First-principles data

Cd on a lattice site in diamond cubic silicon (spin-3/2 center with charge +1 and near-Td symmetry) was studied in PBEsol on HSE06 geometries, where its total spin-up minus spin-down population of the Cd atoms equals 0.27 electrons and its total spin-up minus spin-down population of the Si atoms equals 2.73 electrons.